{"formula": "delafossite CuInO2", "xc": "r2SCAN meta-GGA", "average Bader volume of Cu [Å^3]": 17.3, "average Bader volume of In [Å^3]": 11.8, "average Bader volume of O [Å^3]": 12.8}
{"formula": "LaMg8Sb6", "sg": "R-3", "xc": "r²SCAN+rVV10", "lightness (L*)": 69, "CIELAB red-green coordinate a*": -1, "b*": -9, "C* (CIELAB color)": 9}